Compound, Space group, Functional, Mean bond length between the Se site and its 7 nearest neighbours [Å]
LaSc3As4Se4, Pm, HSE06, 2.991